1. oxygen vacancy near the interface between a HfO₂/SiO₂ stack and Si₀.₅Ge₀.₅(001) strained to the silicon lattice, 0.3 Å into the Si0.5Ge0.5 from interface 1, the upper (001) face of Si0.5Ge0.5 against SiO2, total charge 0, reaction: Si-Si + H2O → Si-OH + H-Si: r²SCAN + harmonic transition-state theory (remark: one path at one site in one model; only H's modes are counted; no tunnelling; not checked against measurements) forward-rate isotope ratio, H over D, at T = 125 °C 4.3, forward-rate isotope ratio, H over D, at T = 400 °C 2.4, H/D KIE for the reverse step at 125 °C 1.9, H/D KIE for the reverse step at 400 °C 1.6